Simulation summary

Sc$_3$Al$_2$N$_5$ [C2/m] by PBEsol -> K$_0$ 224 GPa
SrPd4Pt [Cmmm] by MACE-MPA-0 (machine-learned potential) -> K$_0$ 104 GPa
BiSb [Pm-3m] by PBEsol -> K$_0$ 65 GPa
In3Al2GaN6 [P31m] by PBE -> K$_0$ 147 GPa
In$_2$AlGaN$_4$ [Pm] by GFN1-xTB (tight binding) -> K$_0$ 85 GPa
Ga3PAsSb [Cm] by PET-OMAD-S (machine-learned potential) -> K$_0$ 61 GPa
Hg$_3$Zn$_3$Se$_3$Te$_2$S [P31m] by r²SCAN+D3(BJ) -> K$_0$ 55 GPa
TiCoNi$_2$Al$_2$ [P3m1] by SevenNet-0 (machine-learned potential) -> K$_0$ 175 GPa
bcc Tl by PBE -> K$_0$ 26 GPa [lab value: Tl (P63/mmc): bulk modulus 36.6 GPa (piston-cylinder compression)]
HfRu$_2$IrO$_8$ [P2/m] by MACE-MPA-0 (machine-learned potential) -> K$_0$ 219 GPa
PdNi$_2$ [P$\bar{3}$m1] by PET-OMat-S (machine-learned potential) -> K$_0$ 187 GPa
Sn$_2$Ge$_3$Si$_3$ [P3m1] by GFN1-xTB (tight binding) -> K$_0$ 69 GPa
Cd$_2$Al$_3$InO$_8$ [R$\bar{3}$m] by MACE-MPA-0 (machine-learned potential) -> K$_0$ 152 GPa
Li2ScTa [Pmm2] by LDA -> K$_0$ 60 GPa
B2 CoAl by LDA -> K$_0$ 208 GPa [lab value: bulk modulus 162 GPa (CsCl type)]
TiCo$_3$Al$_2$ [Pmma] by MACE-MPA-0 (machine-learned potential) -> K$_0$ 184 GPa